Calculated properties

| Compound | Space group | Case | Theory | Remark | Nearest-neighbour distance of Zn at the site closest to the fault plane [Å] | Distance between Zn and its closest neighboring atom, far from the fault [Å] |
|---|---|---|---|---|---|---|
| Ti | P63/mmc | Zn on Ti's site at the top of the slip by 1/3[-12-10] on (10-10) | r2SCAN meta-GGA | this method probably overstates the magnetism | 2.709 | 2.833 |